Simulation summary

rhombohedral Bi6O8S (R-3, #148), O vacancy defect (VO), site 6c at 0 0 0.4 | r²SCAN with HSE06 band edges (remark: further charges may be stable; The perfect crystal gains by a distortion that a defect or a carrier set off in another calculation, so it is probably unstable at 0 K, and these numbers are for the undistorted form) | charge-state transition level (2+/0) referenced to the VBM: 2.37 eV | charge-state transition level (2+/0) under the CBM: 0.53 eV
orthorhombic Al4BaO7 (Pmn21, #31), Ba interstitial (Ba_i) | HSE (remark: further charges may be stable) | charge-state transition level (2+/+) referenced to the VBM: 5.12 eV | charge-state transition level (2+/+) under the CBM: 0.94 eV
tetragonal TiMg3SrN4 (I41/a, #88), N vacancy defect (VN), site 16f at 0.08 0.08 0.69 | HSE | acceptor ionization energy (0/-): 2.97 eV | charge-state transition level (0/-) under the CBM: 0.62 eV
Mg6TiO8 (Fm-3m), O vacancy, site 24e at 0.23 0 0 | HSE (remark: further charges may be stable) | charge-state transition level (2+/+) referenced to the VBM: 3.01 eV | charge-state transition level (2+/+) under the CBM: 2.46 eV | charge-state transition level (+/0) referenced to the VBM: 3.95 eV | donor ionization energy (+/0): 1.52 eV
orthorhombic In2SrSe4 (Fddd, #70), Se vacancy defect (VSe), site 32h at 0.0 0.09 0.5 | DD-RSH-CAM (remark: further charges may be stable) | charge-state transition level (2+/0) referenced to the VBM: 1.57 eV | charge-state transition level (2+/0) under the CBM: 1.45 eV | acceptor ionization energy (0/-): 2.84 eV | charge-state transition level (0/-) under the CBM: 0.18 eV
CsCuS4 (P212121), interstitial H | HSE | charge-state transition level (+/0) referenced to the VBM: 0.74 eV | donor ionization energy (+/0): 2.11 eV | acceptor ionization energy (0/-): 1.07 eV | charge-state transition level (0/-) under the CBM: 1.77 eV
chalcopyrite ZnSnP2 (I-42d), O on P's site | r²SCAN with HSE06 band edges (remark: further charges may be stable) | charge-state transition level (+/-) referenced to the VBM: 0.92 eV | charge-state transition level (+/-) under the CBM: 0.76 eV
C (Fd-3m), N on C's site next to P on C's site | HSE | charge-state transition level (2+/+) referenced to the VBM: 2.06 eV | charge-state transition level (2+/+) under the CBM: 3.24 eV | charge-state transition level (+/0) referenced to the VBM: 2.99 eV | donor ionization energy (+/0): 2.31 eV
orthorhombic SnSr2S4 (Ama2, #40), Mn dopant on a Sn site (MnSn) | HSE | charge-state transition level (+/0) referenced to the VBM: 0.95 eV | donor ionization energy (+/0): 2.66 eV | acceptor ionization energy (0/-): 1.37 eV | charge-state transition level (0/-) under the CBM: 2.23 eV | charge-state transition level (-/2-) referenced to the VBM: 1.73 eV | charge-state transition level (-/2-) under the CBM: 1.88 eV
tetragonal Zn2OS (I-42d, #122), Li dopant on a Zn site (LiZn) | r²SCAN with HSE06 band edges (remark: further charges may be stable) | acceptor ionization energy (0/-): 0.62 eV | charge-state transition level (0/-) under the CBM: 1.94 eV
stannite GaZn2CuS4, Zn vacancy defect (VZn) | r²SCAN with HSE06 band edges (remark: further charges may be stable) | charge-state transition level (-/2-) referenced to the VBM: 0.91 eV | charge-state transition level (-/2-) under the CBM: 1.72 eV
trigonal Mg2BaP2 (P-3m1, #164), La dopant on a Ba site (LaBa) | HSE | charge-state transition level (+/0) referenced to the VBM: 1.76 eV | donor ionization energy (+/0): 0.03 eV
monoclinic Pb4O8BP (P21/c, #14), N dopant on an O site (NO), site 4e at 0.21 0.72 0.16 | HSE | charge-state transition level (3+/+) referenced to the VBM: 0.97 eV | charge-state transition level (3+/+) under the CBM: 2.94 eV | charge-state transition level (+/0) referenced to the VBM: 1.10 eV | donor ionization energy (+/0): 2.82 eV | acceptor ionization energy (0/-): 1.19 eV | charge-state transition level (0/-) under the CBM: 2.72 eV
orthorhombic TiGeO4 (Cmmm, #65), Cl dopant on an O site (ClO), site 4h at 0.2 0 0.5 | r²SCAN with HSE06 band edges (remark: further charges may be stable) | charge-state transition level (+/0) referenced to the VBM: 2.75 eV | donor ionization energy (+/0): 0.14 eV
tetragonal ordered BeTe0.5Se0.5 (I-42d, #122), Be interstitial (Be_i) | DD-RSH-CAM | charge-state transition level (2+/+) referenced to the VBM: 1.88 eV | charge-state transition level (2+/+) under the CBM: 1.39 eV | charge-state transition level (+/0) referenced to the VBM: 1.88 eV | donor ionization energy (+/0): 1.39 eV | acceptor ionization energy (0/-): 3.12 eV | charge-state transition level (0/-) under the CBM: 0.16 eV
β-Si3N4 (P63/m, #176), O–P complex (O_i–P_Si) | r²SCAN (remark: the host may rearrange around P_Si–O_i(-3)) | charge-state transition level (-/3-) referenced to the VBM: 4.25 eV
CaAs (P-62m), Sn on As's site, site 4h at 1/3 2/3 0.22 | r²SCAN+rVV10 with HSE06 band edges (remark: further charges may be stable) | charge-state transition level (+/0) referenced to the VBM: 0.11 eV | donor ionization energy (+/0): 0.28 eV
monoclinic ZrO2 (P21/c, #14), Sr–Ge complex (SrZr–GeZr) | HSE (remark: the host may rearrange around Ge_Zr–Sr_Zr(0)) | charge-state transition level (0/2-) referenced to the VBM: 1.57 eV | charge-state transition level (0/2-) under the CBM: 3.64 eV
monoclinic ordered Hf0.5Zr0.5O2 (Pc, #7), Al dopant on a Hf site (AlHf), an ordered alloy | HSE (remark: the host may rearrange around Al_Hf(+1)) | charge-state transition level (+/0) referenced to the VBM: 0.50 eV | donor ionization energy (+/0): 5.08 eV
α-KHF2 (I4/mcm), interstitial Li | r²SCAN with HSE06 band edges | charge-state transition level (+/0) referenced to the VBM: 9.18 eV | donor ionization energy (+/0): 0.22 eV
monoclinic ordered Cd0.5Zn0.5Se (Cm, #8), Se interstitial (Se_i) | HSE | charge-state transition level (2+/+) referenced to the VBM: 0.05 eV | charge-state transition level (2+/+) under the CBM: 1.79 eV | charge-state transition level (+/0) referenced to the VBM: 0.33 eV | donor ionization energy (+/0): 1.51 eV
monoclinic Mo3BaO10 (P21/c, #14), Ba interstitial (Ba_i) | HSE (remark: further charges may be stable) | charge-state transition level (2+/+) referenced to the VBM: 3.12 eV | charge-state transition level (2+/+) under the CBM: 0.65 eV
P-MoCu2S4, Cl dopant on a S site (ClS) | r²SCAN+rVV10 with HSE06 band edges | charge-state transition level (+/0) referenced to the VBM: 1.02 eV | donor ionization energy (+/0): 0.80 eV
orthorhombic In2Ca3As4 (Pnnm, #58), In on the As site (InAs), site 4g at 0.23 0.83 0 | r²SCAN+rVV10 with HSE06 band edges | acceptor ionization energy (0/-): 0.46 eV | charge-state transition level (0/-) under the CBM: 0.41 eV